ZrSiO4 (space group I41/amd), Ru on Si's site | r2SCAN with HSE06 band edges | 0–0 transition energy for electron capture starting from charge state +1: 3.80 eV | Franck–Condon relaxation energy on electron trapping by the +1 charge state: 0.83 eV | mean phonon energy E_ph for capture of an electron by the +1 charge state: 77 meV | HR factor S, lower limit (e⁻ capture, charge state +1): 10.7 | classical electron capture barrier for charge state +1: 2.69 eV | emission FWHM at 300 K for electron capture in charge state +1: 0.62 eV
bare Ta(110), ordered monolayer of the amine C10H6F17N (R-NH2 → RNH2*, R = 1H,1H,2H,2H-perfluorodecyl), 2.61 molecules per nm², 1 per cell | r2SCAN+rVV10 on rev-vdW-DF2 geometries (remark: not checked against measurements) | monolayer formation energy per molecule from the uncoated substrate and the vapor (negative values favorable): -2.03 eV | WF of the uncoated surface: 5.02 eV
gas-phase dissociative electron attachment e⁻ + SbH(tBu)2 → Sb(tBu)2 + H⁻ | r2SCAN-D4//ωB97X-D3(BJ) (remark: not checked against measurements) | E_th (thermochemical, 0 K): 2.08 eV
A-type lanthanum(III) oxide, Zr–H defect pair (Zr_La–H_i), in its lowest form at each charge | r²SCAN (remark: not checked against measurements) | defect relaxation volume in charge state +2 at E_F = E_VBM: 3.1 Å3 | relaxation volume ΔV_rel of the +2 charge state, Fermi energy at the conduction band edge: 3.7 Å3 | sensitivity of the defect formation energy to biaxial tensile strain in the (001) plane, charge state +2, electron chemical potential at the VBM: 122 meV/% | rate of change of the formation energy with uniaxial-stress tensile strain along [100], q = +2, Fermi energy at the valence band edge, lowest value over orientations: -10 meV/% | upper limit over orientations of the formation energy vs. tensile strain slope, uniaxial stress along [100], charge +2, Fermi energy at the valence band edge: 40 meV/%
fcc Cu symmetric tilt Σ5 (210)/[001] GB with Nb solute, one solute atom per 0.86 nm² | r²SCAN (remark: only its sign was checked against measurements) | free-surface minus interface segregation energy per solute atom (Rice-Wang, negative = embrittling), with the most stable site on either fracture surface: 0.20 eV | work of separation with solute minus that without, per area (solute at the most stable site of either fracture surface): 0.04 J m⁻²
diamond cubic elemental silicon, Bi–S defect pair (Bi_Si–S_Si), net spin 0 μB at charge +1 and 1 μB at charge 0 | r²SCAN (remark: it has rearranged away from the named sites; depends on the cell's size; from an extrapolated curve; such barriers missed their lab check, and real ones can be far lower) | height of the crossing point above the initial-state minimum in the configuration coordinate diagram, electron capture at q = +1: 0.03 eV
monoclinic (P21/c) ZrO2 with Mg on 3.12% of the cation sites and W on 3.12% of the cation sites, stress-free, one quasi-random Zr30MgWO64 cell | r2SCAN+rVV10 (remark: not checked against measurements) | ΔE vs. Pca2_1: -32.9 meV per formula unit
W(110) surface with a 1/2 ML (2×1) oxygen overlayer in threefold sites, surface W atom (bonded to 2 O and 10 W, and to O of the adsorbate; 1.1 Å below the adsorbate-free surface's top heavy atom) beside reacted HCOOH (split into CH2O (on W) and O (on W)), coverage 0.88 per nm² | r2SCAN ΔSCF on r2SCAN+rVV10 geometries (remark: its lab check passed, but had no case like this; other products may be lower) | W 4f7/2 core-level binding energy (CLBE, Fermi-level reference, aligned to one measured peak): 32.09 eV | W 4f7/2 core-level shift with respect to the substrate line: 0.70 eV | initial-state part of BE(W 4f7/2) − BE(substrate W 4f7/2): 0.78 eV | screening component of the substrate-referenced tungsten 4f7/2 binding-energy shift: -0.08 eV
zinc-blende AlAs (space group F-43m), Ti migration by the interstitial mechanism, path: the lowest for long-range travel, charge +1 | r²SCAN (remark: not checked against measurements) | lowest principal component of the activation elastic dipole tensor, transition state minus the orientation average of the ground state (positive if the crystal expands): 2.6 eV | intermediate principal value of the saddle-point elastic dipole tensor relative to the orientation-averaged ground state (positive = expansive): 7.1 eV | largest eigenvalue of ΔP_ij = P_ij(saddle) − ⟨P_ij(ground state)⟩ averaged over orientations (positive for lattice expansion): 7.1 eV
O vacancy defect near the interface of an amorphous Al2O3 film with a β-Ga2O3(-201) substrate, 3.1 Å into the β-Ga2O3 from interface 2, total charge +1, reaction: H in the O vacancy → the vacancy + H on a nearby anion | HISS (remark: one path at one site in one model; not checked against measurements) | forward reaction barrier: 2.57 eV | back-reaction barrier, E_b,rev: 1.22 eV | energy of the final state relative to the initial state: 1.36 eV
amorphous Si3N4 with 4.3 NH2 and 4.3 NH per nm², etch step (*N)Si(OH)3 + H2O(g) → *NH + Si(OH)4(g) (H2O breaking the last Si-N back bond, with a neighbouring group of the surface as the proton's relay; once the site has reacted with 2 H2O), at the Si that starts bonded to O at 1.63, O at 1.64, O at 1.64 and N at 1.71 Å, whose 1.71 Å bond breaks, 1.16 nm² cell | HSE06-D3(BJ)//r2SCAN+rVV10 (remark: r2SCAN+rVV10 missed its lab check on barriers; a lower path may exist; its edge-sharing tetrahedra may be unusually reactive; one patch of a glass that a learned potential made; one site of one small amorphous model; the surface is metastable, as it has a lower form) | activation energy from the adsorbed state: 3.86 eV | energy of the transition state with respect to the infinitely separated reactants: 3.25 eV | reverse barrier height measured from the adsorbed product state: 3.55 eV
alpha-Al2O3 (space group R-3c), Zn on Al's site next to Zn on Al's site, charge 0, spin 1, about Ci symmetry, nucleus: O with 3 Al at 1.85 to 1.93 Å and 1 Zn at 2.10 Å, 2.51 Å from the atom with the most spin, mean of 2 alike | HSE06 (remark: HSE06, which gave the structure, may spread the hole too far) | isotropic ¹⁷O hyperfine constant A_iso: -5.63 MHz | anisotropic ¹⁷O hyperfine coupling constant b (A∥ = a + 2b): -5.34 MHz | ¹⁷O NQCC: 2.98 MHz | quadrupolar asymmetry parameter η_Q: 0.24 | Voronoi spin population of the atom: 0.069 electrons | s-orbital spin population in the atom's PAW sphere: 0.002 electrons
Pca2_1 Hf0.5Zr0.5O2 (111) slab in vacuum (6 cation layers), polar axis c, Hf and Zr in alternate planes, with 1 × (OH⁻ added on the positive face and H⁺ added on the negative face), doped with 2 N for O and 1 O vacancy per 45 Å² cell, dopants in the middle layers | r2SCAN+rVV10 (remark: not checked against measurements) | energy to dissolve nitrogen, consuming NH3 and producing H2O: 3.211 eV per N
thermal ALD of CoAl on Al/Co-terminated CoAl(110) from Co(tmeda)Cl2, then Al(CH3)2Cl, then H2, doses: 10 Pa for 2 s then 100 Pa for 10 s then 100 Pa for 10 s, with 5 s purges, tmeda: tetramethylethylenediamine | a mean-field microkinetic model on optB88-vdW//rev-vdW-DF2 (worse than guessing on published processes) (remark: this model missed its lab check; the model has no sink for the precursor's carbon, so any that stays limits growth; self-limited growth, with solid AlN favoured) | net Al deposition per ALD cycle at 200 °C: 0.53 atoms/nm² | net Co deposition per ALD cycle at 200 °C: 0.53 atoms/nm² | net Al deposition per ALD cycle at 300 °C: 2.6 atoms/nm² | net Co deposition per ALD cycle at 300 °C: 2.6 atoms/nm²
the reaction MoH2Cp2* → MoH2(Cp)* + (Cp)* on Mo(110) precovered with 1.7 (Cp) per nm², 1.75 nm² cell | harmonic transition-state theory on RPBE//rev-vdW-DF2 (remark: an adsorbate's ring lies on the surface, and has nearly left its metal; may be too fast, as any rise to the separated fragments isn't counted) | log10 k_f(200 °C) in s⁻¹: 10.7 | log10 k_f(300 °C) in s⁻¹: 11.1 | log10 k_f(400 °C) in s⁻¹: 11.4
one C atom on free-standing monolayer 1H-MoS2 with one S vacancy in the upper face, at the transition state for passing through | r2SCAN+rVV10 (remark: bonds of the sheet break open; new bonds form within the sheet) | perpendicular height above the median plane of the sheet: 0.08 Å | Bader charge on C: -0.76 e | PAW-sphere magnetic moment of C: 0.00 μ_B | minimum guest-to-sheet carbon–sulfur distance r_min: 1.79 Å | minimum guest-to-sheet carbon–molybdenum distance r_min: 2.12 Å | displacement of the most displaced sheet atom: 1.13 Å
the aqueous oxidation of the Si-Ge bond of SiH(GeH3)(OH)-GeH3 (a cluster model of SiGe) by H2SO5, 3 further explicit waters, etchant at 1 mol/L, its parts already together, multistep oxidation | ωB97M-V/SMD//B3LYP-D4 (remark: this method missed its lab check; the change with temperature is unreliable; probably too high, as this functional overestimates saddles with a long O-O bond; ωB97M-V's barriers for Ge and SiGe are far above those from measured etch rates) | ΔG‡ at 80 °C (maximum rise in G from the reactants or any prior minimum): 103.0 kJ/mol | log10 of the Eyring rate constant per bond (s⁻¹) at 80 °C and 1 M preassociated etchant: -2.4 | ΔG‡ at 130 °C (maximum rise in G from the reactants or any prior minimum): 111.8 kJ/mol | log10 of the Eyring rate constant per bond (s⁻¹) at 130 °C and 1 M preassociated etchant: -1.6
baddeleyite-type hafnium dioxide, Sc–Y defect pair (Sc_Hf–Y_Hf), charge -1, spin 1/2, about C1 symmetry | HSE06 (remark: this charge is never the stable one) | spin population summed over all Hf atoms: -0.03 electrons | spin population summed over all O atoms: 1.04 electrons | spin population summed over all Sc atoms: -0.01 electrons | spin population summed over all Y atoms: 0.00 electrons
otherwise clean InP(111)A-2×2, reaction C2H5* + H* → C2H6(g) (recombinative desorption) at two bonded surface atoms (In-C2H5 and P-H), 1.80 nm² cell | RPBE//r2SCAN+rVV10 (remark: r2SCAN+rVV10 missed its lab check on barriers; a higher saddle may lie on the way) | activation energy barrier (E_a): 1.68 eV | activation energy of the reverse reaction starting from the adsorbed products: 2.29 eV
BN (space group F-43m), B on N's site, net spin 1 μB at charge -1 and 0 μB at charge -2 | HSE06 (remark: such values missed their lab check) | reorganisation energy λ for q = -1, starting at the q = -2 equilibrium geometry: 0.75 eV | HR factor, q = -1, starting at the q = -2 geometry: 6.0 | effective phonon energy at charge -1, -1/-2 configuration coordinate: 117 meV | reorganisation energy λ for q = -2, starting at the q = -1 equilibrium geometry: 0.78 eV | HR factor, q = -2, starting at the q = -1 geometry: 5.9 | effective phonon energy at charge -2, -1/-2 configuration coordinate: 127 meV
Ge(111):H with one H on every atop site, band of the Ge-H stretch of GeH bonded to three Ge (5 modes per cell) at the reacting site before the step Ge-H* + Hf(NMe2)4 → Ge-Hf(NMe2)3* + HNMe2, 1.2 nm² cell | PBEsol | average length of the stretching bonds: 1.553 Å
beta-Ga2O3 (space group C2/m), Rh on Ga's site, on the Ga site with 6 O neighbours at a mean 2.00 Å, net spin 1 μB at charge +1 and 0 μB at charge 0 | r²SCAN (remark: the host also self-traps holes; such energies were too low in their lab check) | vertical emission energy for recombination of a valence band hole with the defect in charge state 0: 0.32 eV | optical ionization energy (vertical) for hole detrapping from charge +1: 1.67 eV
atomic Cl on IrSi(011) (axes b < a < c, Si-terminated) precovered with 5.1 OH per square nanometre, 1.57 nm² cell | rev-vdW-DF2 (remark: this method missed its lab check on clean surfaces) | binding energy to the surface (negative if bound): -2.84 eV | weakening of adsorption relative to the clean surface (positive if weaker): 0.81 eV
1 ML H(fcc)/Ru(0001), C atom (in a molecule with no bond to the surface; bonded to 3 C) of intact adsorbed benzaldehyde, coverage 0.99 per nm² | r2SCAN+rVV10 | shortest C–C bond length: 1.40 Å | d_max(C–C): 1.47 Å | vertical distance above the highest heavy atom of the adsorbate-free surface: 3.7 Å
wurtzite zinc monoxide, O-site P (P_O), net spin 0 μB at charge +1 and 1 μB at charge 0 | HSE06 (remark: one charge is never the lowest (negative U)) | generalized coordinate change ΔQ, charge states +1/0: 8.64 amu^½ Å | largest atomic displacement between the +1 and 0 charge states: 0.95 Å
a single Pb adatom on Pt(111) | RPBE (remark: the same calculation in r2SCAN+rVV10 missed its lab check on metal adatoms) | energy change on adsorbing an isolated atom on the surface (negative if bound): -4.196 eV
Hf (space group P63/mmc), interstitial Be | optB86b-vdW on r2SCAN geometries (remark: not checked against measurements) | heat of solution of Be from bulk beryllium: 1.78 eV
CCC* → C2* + C* on Al/Ru-terminated RuAl(110) | harmonic transition-state theory on r2SCAN+rVV10//rev-vdW-DF2 (remark: the same calculation in rev-vdW-DF2 missed its lab check on barriers; the slab's lower magnetic state isn't used) | log10 k_f(200 °C) in s⁻¹: 2.6 | log10 k_f(300 °C) in s⁻¹: 4.4 | log10 k_f(400 °C) in s⁻¹: 5.7 | lg(k_rev/s⁻¹) at 300 °C, site-normalised, unit coverages: 0.7
ZrSSe (Se-Zr-S from the bottom) on SnSe2 bilayer in AbC BcA stacking, sites lettered from the bottom, anions in capitals, strained to a common lattice | HSE06-D3(BJ) on r2SCAN+rVV10 geometries (remark: not checked against measurements; sensitive to the layer spacing, which this method didn't relax) | stacking energy relative to AbC AbC: 25.65 meV per unit cell
gaseous VO(OiPr)2, name: diisopropoxooxovanadium | binary-encounter-Bethe (BEB) theory on G0W0 levels//ωB97X-D3(BJ) (remark: not checked against measurements) | total cross section for ionization by electron impact at 10 eV: 0.0601 Å² | total cross section for ionization by electron impact at 12 eV: 0.536 Å² | total cross section for ionization by electron impact at 15 eV: 2.77 Å² | total cross section for ionization by electron impact at 20 eV: 8.31 Å² | total cross section for ionization by electron impact at 30 eV: 16.6 Å² | total cross section for ionization by electron impact at 50 eV: 23.8 Å²
interstitial H near the a-Al2O3/a-Si3N4 interface, 1.1 Å into the amorphous Si3N4 from interface 2, bonded to 1 O at charge +1, bonded to 1 Al + 1 Si at charge -1 | HSE06 (remark: one site in one model; its depth differs with its charge; this method missed its lab check) | spacing of the (q/q−1) and (q+1/q) charge transition levels, U_eff = ε(q/q−1) − ε(q+1/q), at q = 0: -1.36 eV
amorphous In-Ga oxide (In:Ga = 3:1), In atom (bonded to 5 O at 2.07 to 2.28 Å), defect-free, quenched sample 6 | r²SCAN (remark: such values missed their lab check, which had only other elements; a learned potential made the glass) | C_Q(¹¹⁵In): -267 MHz | η_Q: 0.70